1. Cs3AsTe3 (C2/c): r²SCAN+rVV10 ΔH_f -0.94 eV/atom
2. Pb4Te3S (R-3m): r²SCAN+rVV10 ΔH_f -0.52 eV/atom
3. Fe4GaGeTe3 (P-3m1): r²SCAN ΔH_f -0.14 eV/atom
4. Y2Ru3Ge (R-3m): r²SCAN ΔH_f -0.48 eV/atom
5. L10 NiPt: r²SCAN ΔH_f -0.13 eV/atom [lab value: Pt0.5Ni0.5 (alloy, Fm-3m): formation enthalpy = -9.264 kJ/mol (298 K, solid solution, from solid Pt and Ni)]
6. PbLa2Ti4O12 (I4/mmm): HSE06 ΔH_f -3.10 eV/atom
7. AlGe3O8 (Immm): r²SCAN ΔH_f -1.97 eV/atom
8. CuAu-ordered InAlAs2: HSE06 ΔH_f -0.47 eV/atom
9. RbBeP (Pnma): r²SCAN+rVV10 ΔH_f -0.59 eV/atom
10. SnSbTe3 (R-3): HSE06 ΔH_f -0.12 eV/atom
11. PH4F (F-43m): r²SCAN+rVV10 ΔH_f -0.48 eV/atom
12. Cs2CdGeS4 (Pca21): r²SCAN+rVV10 ΔH_f -1.04 eV/atom
13. chalcopyrite silver gallium diselenide (I-42d): r²SCAN+rVV10 ΔH_f -0.52 eV/atom [lab value: formation enthalpy = -239.4 kJ/mol, or -0.6203 eV/atom (298 K, EMF)]
14. CaSi2 (P63/mmc): r²SCAN ΔH_f -0.35 eV/atom [lab value: CaSi2 (R-3m): formation enthalpy = -151 kJ/mol]
15. NdAlO3 (R-3c): r²SCAN ΔH_f -3.60 eV/atom [lab value: formation enthalpy = -1794.1 kJ/mol (perovskite, 298 K)]
16. Na3VOS3 (Cmc2_1): HSE06 ΔH_f -1.47 eV/atom
17. PdVB5P6O26 (P2): r²SCAN ΔH_f -2.33 eV/atom
18. NaAg7Ta8O24 (R3): r²SCAN ΔH_f -2.31 eV/atom
19. ScSbO4 (Pmmm): r²SCAN ΔH_f -2.39 eV/atom
20. B4O3N2 (P2_1/m): r²SCAN+rVV10 ΔH_f -2.02 eV/atom
21. thallium hexafluoroaluminate (Tl3AlF6) (R-3): r²SCAN ΔH_f -2.74 eV/atom
22. ScB2C2 (P4/mbm): r²SCAN ΔH_f -0.46 eV/atom
23. Pb4Cu2Se4S (Cm), no spin: r²SCAN ΔH_f -0.50 eV/atom
24. RbSnBi (I-42d): r²SCAN ΔH_f -0.35 eV/atom
25. Hf4Si3AsTe4 (P-42m): r²SCAN ΔH_f -0.82 eV/atom
26. TlCuO (R-3c): r²SCAN+U ΔH_f -0.58 eV/atom
27. Ni2MnO3 (P-3m1): r²SCAN ΔH_f -1.41 eV/atom
28. ScAlSi (Cmcm): r²SCAN ΔH_f -0.61 eV/atom
29. AgGaAl (P3m1): r²SCAN ΔH_f 0.01 eV/atom
30. Au3BS3 (P-1): r²SCAN+rVV10 ΔH_f -0.11 eV/atom
31. Pd2HfSe2S4 (P-3m1): r²SCAN+rVV10 ΔH_f -0.76 eV/atom
32. Sc2SnTe (P6_3/mmc): r²SCAN+rVV10 ΔH_f -1.05 eV/atom